monoclinic GeWO5 (space group Cm, No. 8) by r²SCAN → electron effective mass 1.49 m_e
hexagonal Al5Mo(10-10) (space group P6_322, No. 182), 4.2 Å thin film by LDA → near-Fermi-level density of states (DOS, window half-width ≈ 0.2 eV) 0.734 states/eV per atom
TiTa2NbAl12 (space group Pmmm), neutral Nb-on-Al antisite (site 1 of 6), 32-atom cell by AM05 (remark: doubtful: the average over energy may be far from the value at the Fermi level itself, and can even change the other way) → near-Fermi-level density of states (DOS, window half-width ≈ 0.4 eV) 0.306 states/eV per atom
MnP-type NiSi (space group Pnma) by RPBE → near-Fermi-level density of states (DOS, window half-width ≈ 0.2 eV) 0.268 states/eV per atom